Simulation summary

## O/Pt(111) system at an applied strain of -2.7%
r2SCAN (four layers) results
O adsorption energy at 1/4 ML: -0.934 eV
O adsorption energy from 1/4 to 1/2 ML: -0.597 eV